Simulation summary

compound & case & functional & remark & result \\
\hline
Ge(100)-2×1 surface saturated with H–Ge–Ge–OH dimers, all oriented the same way within a row & - & r2SCAN ΔSCF on r2SCAN+rVV10 geometries & a 3p hole stands in for the 3d one & Ge 3d5/2 binding energy (interior line, about 6 Å deep, referenced to the vacuum level, calibrated to one measured line) 33.84 eV \\
H:Si0.5Ge0.5(100)-(2×1) with both atoms of every dimer singly H-terminated & surface Ge atom (bonded to 2 H and 2 Ge; 0.1 Å above the adsorbate-free surface's top heavy atom) beside reacted H2O2 (split into 2 × OH (on Si)), adsorbed at an areal density of 0.82/nm² & HSE06 ΔSCF on r2SCAN+rVV10 geometries & one random arrangement of the alloy; a 3p hole stands in for the 3d one; other products may be lower & Ge 3d5/2 XPS peak position on a binding-energy scale zeroed at the adsorbate-free surface's vacuum level and calibrated with one measured line 34.28 eV; Ge 3d5/2 binding energy shift relative to the substrate peak 0.59 eV \\